When carbon interstitial in the subsurface region of CoSi2(111) (Si-terminated) (2.0 C atoms/nm², most stable site up to 2.58 Å deep) is calculated with rev-vdW-DF2, the C height above the topmost atoms of the clean surface is -0.27 Å, the nearest C–Co separation is 1.82 Å, the nearest C–Si separation is 1.83 Å and the Bader charge on C is -1.54 e. When substitutional C at a site 1.2 Å below the Rh(110) surface (C relaxes off the site) is calculated with rev-vdW-DF2, the C height above the topmost atoms of the clean surface is 0.14 Å, the Δr(C) relative to the lattice site is 1.35 Å, the nearest C–Rh separation is 2.01 Å, the Bader charge on C is -0.43 e and the maximal displacement magnitude among host atoms is 0.37 Å. When the C_Ru defect 1.3 Å beneath the Al-terminated (100) surface of RuAl (C relaxes off the site) is calculated with rev-vdW-DF2, the C height above the topmost atoms of the clean surface is 0.72 Å, the Δr(C) relative to the lattice site is 1.98 Å, the nearest C–Al separation is 2.02 Å, the Bader charge on C is -2.62 e and the maximal displacement magnitude among host atoms is 0.24 Å.